Simulation summary

Crystal, Symmetry, Theory, Remark, Result
ZnMn12Al7Si11O44(AsO4), P1, r2SCAN+U, the magnetic order is undecided, largest atomic moment 4.35 μB; magnetisation 0.00 T; lead of parallel spins over the best other order -3.8 meV per magnetic atom
ZrNiSi, Pnma, r2SCAN, -, shear modulus 108 GPa; Young's modulus 267 GPa
Ba2TaSbO6, R3, HSE06, -, formation energy -2.56 eV per atom
Sr2Fe4GeAs3, Pmn21, r2SCAN, -, density 5.81 g/cm³; cohesive energy 4.00 eV/atom; states at Fermi level 0.232 per eV per atom